DFT results

Crystal  Space group  Case  Method  Result
AlSb (aluminum antimonide)  F-43m, cubic  in the GaSb lattice  PBE  average distance from each atom to its closest neighbor 2.689 Å; average distance from the Al site to its 4 nearest neighbors 2.689 Å
CuSnO₂  P4mm, tetragonal  -  LDA (VWN)  Fermi-surface average of vF 3.492 10⁵ m/s